Calculated properties

monoclinic Fe5Co3NiPd (Cm); PBEsol (remark: doubtful: the cell and its end members may not have kept one structure); mixing enthalpy with respect to C2/m Fe5Co3Ni2 and C2/m Fe5Co3Pd2 21.66 meV/atom